First-principles data

Al2BiAs (I-42d) by r²SCAN+rVV10 -> atomic volume 26.8 A^3/atom
Ti2TaGe2 (P4/mbm) by r²SCAN+DMFT at 600 K with a fixed double counting, paramagnetic -> E_g (DMFT, paramagnetic) 0.0 eV, DMFT mass enhancement 1.10, electronic specific heat coefficient γ per formula unit from dynamical mean-field theory 5.2 mJ/(mol K²), largest equal-time local moment ⟨m_z²⟩^(1/2) from dynamical mean-field theory (DMFT) 1.59 μ_B, max. long-lived local moment m_z (DMFT, PM phase) 0.08 μ_B
NiPdSn2 (#164) by r2SCAN meta-GGA -> magnetic moment per atom 0.00 μB/atom
Ba4P2O (Cmce) by HSE06 hybrid DFT -> calculated band gap 1.63 eV
CoFe5Ga2 (#55) by DFT (PBEsol) -> highest magnetic moment on any atom 2.40 μ_B, magnetisation μ_0M 1.64 T, unsigned degree of spin polarisation at E_F 68 %, energy of the lowest non-ferromagnetic order relative to the ferromagnetic state 106 meV per magnetic atom
cubic Laves phase LaOs2 by r2SCAN meta-GGA -> heat of formation -0.03 eV/atom
NTi3Zn (#221) by r2SCAN meta-GGA -> heat of formation -0.98 eV/atom
Br2Ni5O12Se4 (#2) by r²SCAN+U -> highest magnetic moment on any atom 1.69 μ_B, magnetisation μ_0M 0.00 T, energy of the lowest non-ferromagnetic order relative to the ferromagnetic state -9 meV per magnetic atom